Within HSE06+D3, AuAsS [Pca2_1] (-1.5% biaxial strain parallel to (001)) is found to have a lattice parameter along the a axis of 7.915 Å, a length of lattice vector b of 5.713 Å, a c-axis length of 5.670 Å, a D_calc of 7.875 g cm⁻³, an average distance from each atom to its closest neighbor of 2.301 Å and a minimum first-shell distance around As of 2.249 Å.